Simulation summary

ordered AlP0.5As0.5 in #156, (11-20) face, 7.9-Å-thick slab by r2SCAN+D3(BJ) → theoretical E_g 2.13 eV
ordered Hf0.5Ti0.5SSe in #10 by PBE+D3(BJ) → unit-cell parameter a 5.852 Å, b-axis lattice constant 3.537 Å, c 6.138 Å, β angle of the conventional unit cell 90.79 degrees
Zn2CdHgSe4 in P-42m by r²SCAN → harmonic average of the effective mass of holes over crystal directions 0.166 mₑ
CuAl2-type FeGe2, (101) face, 5.6-Å-thick slab by PBE (remark: not the ground state; doubtful: it includes the strain energy of another functional's geometry) → surface energy 1.04 J/m2
FeNi2 in #47 by PBEsol (remark: without LO-TO splitting) → highest phonon wavenumber at q = 0 (without LO–TO splitting) 291 cm⁻¹
SnSi5 in #156, (11-20) face, 4.0-Å-thick slab passivated with hydrogen by HSE06@PBE → electron affinity χ 2.76 eV
K2AgBi in #63 by PBE → E_form -0.34 eV atom⁻¹
β-Co, neutral carbon interstitial, cell size N_atoms = 27 by PBEsol → density of states within about 0.4 eV of the Fermi energy 1.119 states/eV per atom, spin polarization P close to the Fermi level -52.91 %, largest local magnetic moment (spin contribution) 1.685 μB
ordered Mg0.75Zn0.25O in #156, (11-20) face, 4.9-Å-thick slab by HSE06@PBE → theoretical E_g 3.90 eV
Li2Ag5 in #12, (001) face, 8.6-Å-thick slab by PBEsol → density of states within about 0.2 eV of the Fermi energy 0.350 states/eV per atom
ThPd in #62, (001) face, 5.8-Å-thick slab by PET-MAD-S 1.6 (machine-learned potential) → surface energy 1.42 J/m2
Ge2SiN4 in #9, neutral silicon antisite on the germanium site (site 2 of 2), 28-atom cell, μ_i = μ_i(pure element) by SCAN (remark: doubtful: it includes the strain energy of another functional's geometry) → formation energy -2.28 eV